DFT results

crystal & space group & functional & result \\
\hline
Mg2In2Ga15 intermetallic & R-3m & r2SCAN meta-GGA & electronic density of states at the Fermi level N(EF) 0.39 per eV per atom \\
V3MoFe2 & P4/mmm & r2SCAN meta-GGA & V 3d PDOS per atom integrated over occupied states 3.9; band center ε_3d − EF of occupied V states -2.10 eV; Mo 4d PDOS per atom integrated over occupied states 5.4; band center ε_4d − EF of occupied Mo states -2.47 eV; Fe 3d PDOS per atom integrated over occupied states 6.7; band center ε_3d − EF of occupied Fe states -2.96 eV \\